Computed values

TASK run on In3GaAl2As6 (space group Cm, No. 8), ε_biax = +2.4% in the (001) plane finished: absorption edge at α = 10 μm⁻¹ = 2.447 eV, reflectivity at 589 nm = 29.11 %, refractive index at 589 nm = 3.328, optical extinction coefficient at a wavelength of 589 nm = 0.223, refractive index at 193 nm = 1.966, optical extinction coefficient at a wavelength of 193 nm = 2.357
PET-OMat-S (machine-learned potential) run on Rb2BaSn2Se4 (space group C2/m) (remark: without LO-TO splitting) finished: highest-frequency Γ mode without LO–TO splitting = 190 cm⁻¹
PET-MAD-S 1.6 (machine-learned potential) run on In4AlP3SbAs (space group Cm, No. 8), ordered P1 structure with 67% unlike-atom pairs finished: cell volume per atom = 26.8 Å^3/atom
HSE06 run on InGa2AlSb4 (space group P-42m, No. 111) finished: computed band gap = 0.83 eV
SevenNet-l3i5 (machine-learned potential) run on SrPtTeO6 (space group P312, No. 149) finished: cell volume per atom = 14.7 Å^3/atom
r2SCAN run on Nb2Co2GeSi (space group Pmc21, No. 26), at 16 GPa finished: cell volume per atom = 12.7 Å^3/atom
MACE-MPA-0 (machine-learned potential) run on Co3Cu (space group Pmmn, No. 59) finished: ΔH_f = 0.11 eV atom⁻¹
PBEsol run on Mg8SSe7 (space group P3m1, No. 156) finished: ΔH_f = -1.24 eV atom⁻¹